Q: What does r2SCAN, harmonic give for TiV5C6 (C2/m, monoclinic)?
A: The lowest Γ-point optical phonon frequency (r2SCAN, negative if imaginary) is 136 cm^-1, the r2SCAN frequency of the highest-lying Γ phonon before the LO-TO correction is 743 cm^-1, the lowest wavenumber of the cell-doubling phonons calculated with r2SCAN (negative if imaginary) is 117 cm^-1, the r2SCAN most negative phonon frequency (0 if no imaginary modes) is 0 cm^-1, the upper limit of the r2SCAN phonon spectrum is 744 cm^-1 and the centre of gravity of the r²SCAN vibrational density of states is 429 cm^-1.

Q: What does r2SCAN, harmonic give for NbFeSn (F-43m, cubic)?
A: The lowest Γ-point optical phonon frequency (r2SCAN, negative if imaginary) is 196 cm^-1, the r2SCAN frequency of the highest-lying Γ phonon before the LO-TO correction is 259 cm^-1, the lowest wavenumber of the cell-doubling phonons calculated with r2SCAN (negative if imaginary) is 91 cm^-1, the r2SCAN most negative phonon frequency (0 if no imaginary modes) is 0 cm^-1, the upper limit of the r2SCAN phonon spectrum is 268 cm^-1 and the centre of gravity of the r²SCAN vibrational density of states is 179 cm^-1.

Task: estimate the r2SCAN+rVV10, harmonic result for WSi2N4 (P-6m2).
Answer: lowest Γ-point optical phonon frequency (r2SCAN, negative if imaginary) 15 cm^-1, r2SCAN frequency of the highest-lying Γ phonon before the LO-TO correction 1084 cm^-1, lowest wavenumber of the cell-doubling phonons calculated with r2SCAN (negative if imaginary) 8 cm^-1, r2SCAN most negative phonon frequency (0 if no imaginary modes) 0 cm^-1, upper limit of the r2SCAN phonon spectrum 1084 cm^-1 and centre of gravity of the r²SCAN vibrational density of states 578 cm^-1

Task: estimate the r2SCAN, harmonic result for Lu2HfO5 (Pnma, orthorhombic).
Answer: lowest Γ-point optical phonon frequency (r2SCAN, negative if imaginary) 48 cm^-1, r2SCAN frequency of the highest-lying Γ phonon before the LO-TO correction 784 cm^-1, lowest wavenumber of the cell-doubling phonons calculated with r2SCAN (negative if imaginary) 28 cm^-1, r2SCAN most negative phonon frequency (0 if no imaginary modes) 0 cm^-1, upper limit of the r2SCAN phonon spectrum 876 cm^-1 and centre of gravity of the r²SCAN vibrational density of states 320 cm^-1

Task: estimate the r2SCAN, harmonic result for Zr4Ta4N11 (C2/m, monoclinic).
Answer: lowest Γ-point optical phonon frequency (r2SCAN, negative if imaginary) 101 cm^-1, r2SCAN frequency of the highest-lying Γ phonon before the LO-TO correction 842 cm^-1, lowest wavenumber of the cell-doubling phonons calculated with r2SCAN (negative if imaginary) 57 cm^-1, r2SCAN most negative phonon frequency (0 if no imaginary modes) 0 cm^-1, upper limit of the r2SCAN phonon spectrum 848 cm^-1 and centre of gravity of the r²SCAN vibrational density of states 383 cm^-1

Task: estimate the r2SCAN+rVV10, harmonic result for Ca2GeS3 (P-3m1, trigonal).
Answer: lowest Γ-point optical phonon frequency (r2SCAN, negative if imaginary) -37 cm^-1, r2SCAN frequency of the highest-lying Γ phonon before the LO-TO correction 316 cm^-1, lowest wavenumber of the cell-doubling phonons calculated with r2SCAN (negative if imaginary) -56 cm^-1, r2SCAN most negative phonon frequency (0 if no imaginary modes) -57 cm^-1 and upper limit of the r2SCAN phonon spectrum 349 cm^-1

Q: What does r2SCAN+rVV10, harmonic give for Ba3GeO (Im-3, cubic)?
A: The lowest Γ-point optical phonon frequency (r2SCAN, negative if imaginary) is 13 cm^-1, the r2SCAN frequency of the highest-lying Γ phonon before the LO-TO correction is 298 cm^-1, the lowest wavenumber of the cell-doubling phonons calculated with r2SCAN (negative if imaginary) is -18 cm^-1 and the upper limit of the r2SCAN phonon spectrum is 312 cm^-1.

Task: estimate the r2SCAN, harmonic result for SrCu2SiSe4 (I222, orthorhombic).
Answer: lowest Γ-point optical phonon frequency (r2SCAN, negative if imaginary) -38 cm^-1, r2SCAN frequency of the highest-lying Γ phonon before the LO-TO correction 409 cm^-1, lowest wavenumber of the cell-doubling phonons calculated with r2SCAN (negative if imaginary) -46 cm^-1, r2SCAN most negative phonon frequency (0 if no imaginary modes) -46 cm^-1 and upper limit of the r2SCAN phonon spectrum 427 cm^-1

Task: estimate the r2SCAN, harmonic result for Ru2Nb3O10 (P42/mnm, tetragonal).
Answer: lowest Γ-point optical phonon frequency (r2SCAN, negative if imaginary) 61 cm^-1, r2SCAN frequency of the highest-lying Γ phonon before the LO-TO correction 819 cm^-1, lowest wavenumber of the cell-doubling phonons calculated with r2SCAN (negative if imaginary) -78 cm^-1, r2SCAN most negative phonon frequency (0 if no imaginary modes) -78 cm^-1 and upper limit of the r2SCAN phonon spectrum 819 cm^-1